Computed values

crystal; theory; precursor complex binding energy [kJ mol⁻¹]; activation barrier for insertion [kJ mol⁻¹]; product energy relative to separated reactants [kJ mol⁻¹]
insertion reaction of AlH with the H3Si-Cl bond; MP2 (PySCF); 13.65; 34.01; -192.44
insertion of Al(SiH3) into the H3Si–AsH2 bond; r2SCAN (PySCF); 51.22; -5.05; -177.32
insertion of AlF into the H3Ge–OSiH3 bond; MP2 (PySCF); 32.12; 11.28; -213.93
insertion reaction of In(CH3) with the H3Si-Cl bond; MP2 (PySCF); 14.22; 62.80; -56.72
the insertion of Ga(GeH3) into H3Sn-OH; CCSD(T) at the basis limit; 56.87; -33.49; -162.13
insertion of SiHF into the H3Si–NH2 bond; r2SCAN (PySCF); 88.18; -50.03; -233.02
insertion of AlH into the H3Ge–OH bond; CCSD(T) at the basis limit; 57.09; -27.01; -261.15
insertion of SiHCl into the H3Si–NH2 bond; OrbMol (a learned potential, on PBE0 structures); 85.95; -20.91; -193.26